Simulation summary

| formula | system | method | remark | result |
|---|---|---|---|---|
| glassy AlF3 | ligand transfer F* + AlH(CH3)2 → H* + AlF(CH3)2, which hands H to a top Al atom (originally bonded to 5 F), periodic surface cell, 1.39 nm² in area | r2SCAN+rVV10 | one site of one small amorphous model | Bader atomic charge of the reacting fluorine atom in the transition-state structure -0.93 e; Bader atomic charge of the reacting hydrogen atom in the transition-state structure -0.75 e |
| fluorinated bixbyite In2O3(111), with 3.4 F per nm² | ligand transfer F* + HBr → Br* + HF, which hands Br to a top In atom (originally bonded to 3 O and 3 F), 1.78 nm² cell | r2SCAN+rVV10 | - | Bader atomic charge of the reacting fluorine atom in the transition-state structure -0.77 e; Bader atomic charge of the reacting hydrogen atom in the transition-state structure 0.39 e; Bader atomic charge of the reacting bromine atom in the transition-state structure -0.33 e |
| clean Ta(110) | reaction F* + H* → HF (ligand's removal by adsorbed hydrogen; following HF → F* + H*), slab model with a 1.23 nm² lateral cell | r2SCAN+rVV10 | - | q_B(reacting F, TS) -0.75 e; q_B(reacting H, TS) 0.36 e |